{"compound": "orthorhombic Mo₃W₂Nb", "space_group": "Cmm2", "system": "(010) facet, film thickness 6.8 Å", "method": "PBE", "mean distance to the nearest neighbour [Å]": 2.705, "distance between the film's outermost nuclei [Å]": 4.693, "shortest distance between two atoms [Å]": 2.666}
{"compound": "rutile zinc fluoride", "space_group": "P4₂/mnm", "system": "(001) facet, film thickness 6.3 Å", "method": "r²SCAN", "mean distance to the nearest neighbour [Å]": 1.924, "distance between the film's outermost nuclei [Å]": 4.829, "shortest distance between two atoms [Å]": 1.879}
{"compound": "IrAl3", "space_group": "Pm-3m", "system": "(111) surface, 11.1 Å film", "method": "PBEsol", "mean distance to the nearest neighbour [Å]": 2.649, "distance between the film's outermost nuclei [Å]": 9.069, "shortest distance between two atoms [Å]": 2.617}
{"compound": "LaFeSi", "system": "(100) film, about 8 Å thick (on the ordered crystal's own axes), with Y for the outermost La", "method": "PBEsol", "mean distance to the nearest neighbour [Å]": 2.396, "height between the outermost atoms [Å]": 5.859, "distance from a replaced site to the nearest atom of the rest of the film [Å]": 2.732}
{"compound": "tetragonal NiCoFe₂", "space_group": "P4/mmm", "system": "(110) facet, film thickness 6.0 Å", "method": "LDA", "mean distance to the nearest neighbour [Å]": 2.354, "distance between the film's outermost nuclei [Å]": 4.082, "shortest distance between two atoms [Å]": 2.305}
{"compound": "Bi3Sb3Se8S", "system": "sheet", "method": "PBE", "mean distance to the nearest neighbour [Å]": 2.838, "height between the outermost atoms [Å]": 6.910, "lattice constant a [Å]": 7.118, "lattice constant b [Å]": 7.126, "mean distance from S to its 3 nearest neighbours [Å]": 2.968, "mean distance from Se to its 3 nearest neighbours [Å]": 2.890}
{"compound": "iridium (Ir)", "system": "(111)-oriented film, thickness ~11 Å, Rh replacing the outermost Ir atoms", "method": "PBEsol", "mean distance to the nearest neighbour [Å]": 2.668, "height between the outermost atoms [Å]": 8.709, "distance from a replaced site to the nearest atom of the rest of the film [Å]": 2.660}
{"compound": "cobalt (Co)", "system": "(110)-oriented film, thickness ~9 Å, Ir replacing the outermost Co atoms", "method": "PBEsol", "mean distance to the nearest neighbour [Å]": 2.445, "height between the outermost atoms [Å]": 7.499, "distance from a replaced site to the nearest atom of the rest of the film [Å]": 2.477}
{"compound": "B2 RuTi", "system": "(110) facet, film thickness 8.7 Å", "method": "PBE", "mean distance to the nearest neighbour [Å]": 2.599, "distance between the film's outermost nuclei [Å]": 6.519, "shortest distance between two atoms [Å]": 2.535}
{"compound": "hexagonal Al₅Mo", "space_group": "P6₃22", "system": "(101̄0) facet, film thickness 12.8 Å", "method": "PBE", "mean distance to the nearest neighbour [Å]": 2.700, "distance between the film's outermost nuclei [Å]": 11.39, "shortest distance between two atoms [Å]": 2.601}
{"compound": "HfW2TiO8", "space_group": "Cmmm", "system": "(010) surface, 6.9 Å film", "method": "PBEsol", "mean distance to the nearest neighbour [Å]": 1.937, "distance between the film's outermost nuclei [Å]": 6.872, "shortest distance between two atoms [Å]": 1.834}
{"compound": "rock-salt yttrium nitride", "space_group": "Fm3̄m", "system": "(001) facet, film thickness 9.7 Å", "method": "r²SCAN", "mean distance to the nearest neighbour [Å]": 2.351, "distance between the film's outermost nuclei [Å]": 7.228, "shortest distance between two atoms [Å]": 2.340}
{"compound": "tetragonal γ-lithium aluminate", "system": "(001) facet, film thickness 7.8 Å", "method": "PBEsol", "mean distance to the nearest neighbour [Å]": 1.759, "distance between the film's outermost nuclei [Å]": 6.431, "shortest distance between two atoms [Å]": 1.670}
{"compound": "hexagonal gallium telluride", "space_group": "P6₃/mmc", "system": "free-standing 2D crystal, 2-layer-thick film", "method": "r2SCAN+D3(BJ)", "mean distance to the nearest neighbour [Å]": 2.547, "height between the outermost atoms [Å]": 13.45}
{"compound": "B19 PtMo", "system": "(100) facet, film thickness 11.2 Å", "method": "PBE", "mean distance to the nearest neighbour [Å]": 2.697, "distance between the film's outermost nuclei [Å]": 8.950, "shortest distance between two atoms [Å]": 2.655}
{"compound": "Ga6TeSe3S2", "space_group": "Cm", "system": "sheet, 3 layers", "method": "PBE+D3(BJ)", "mean distance to the nearest neighbour [Å]": 2.439, "height between the outermost atoms [Å]": 20.86, "mean spacing of the layers [Å]": 7.956}